Simulation summary

Compound; Symmetry; Case; Functional; Remark; Result
LiNbO3-type magnesium titanate; -; substitutional In impurity at the Mg site, site fraction 1/8; DFT (PBEsol); -; "total spin magnetic moment of the cell 1 μB; maximum spin magnetic moment on a single atom 0.122 μB"
Fe₅Ga(1 0 0) surface; C2/m; 3.4 Å thin film; hybrid DFT (HSE06); doubtful: it includes the strain energy of another functional's geometry; surface energy γ 2.0 J/m^2
ordered GaSe₀.₃₇₅S₀.₆₂₅; P3m1; -; r2SCAN+D3(BJ); -; "calculated largest gap near EF 1.657 eV; calculated energy separation between the highest filled and lowest empty states 1.657 eV"
MgGaAlO₄; C2/m; neutral missing O atom (next to 1 Al, 1 Ga and 2 Mg), supercell size: 42 atoms, reference: pure elements; SevenNet-l3i5+D3(BJ) (machine-learned potential); -; ΔEf 6.0 eV
CaLa₂ZrO₆(101̄0) surface; R3̄; 5.2 Å thin film; hybrid DFT (HSE06); -; calculated minimum direct band gap 4.058 eV
MgAu₄CuAl₂(101̄0) surface; R3̄m; 6.4 Å thin film; DFT (r2SCAN); doubtful: the cells may differ in a second way, such as a distortion that only some of them made, so their differences needn't come from the stated change; E_vac − EF 4.4 eV
InSnSb(112̄0) surface; P3m1; 4.3 Å thin film; HISS+SOC; doubtful: it includes the strain energy of another functional's geometry; surface energy γ 0.3 J/m^2
BaPt₂GeBi; P2₁/m; -; MS-PBEl; doubtful: it includes the strain energy of another functional's geometry; formation energy -0.7 eV/atom
AgAuSn; F-43m; (110) surface, 9.0 Å film; DFT (r2SCAN); -; "mean distance to the closest neighbouring atom 2.739 angstrom; film thickness measured between the outermost atomic centers 7.174 angstrom; shortest interatomic distance 2.694 angstrom"
In₂Ga₂BAs₅; R3m; -; DFT (PBEsol); -; lowest q = 0 optical phonon frequency ν_opt (minus sign if imaginary) 35.08 cm^-1
GaAl₃N₃Sb; -; neutral missing Al atom (site 3 of 3) in a sheet, supercell size: 32 atoms, reference: pure elements; DFT (r2SCAN); -; ΔEf 7.7 eV
La₃Pd₂Si₂N₃; I4/mmm; -; hybrid DFT (HSE06); -; D(E) averaged from about 0.2 eV below to about 0.2 eV above EF 0.311 states/eV per atom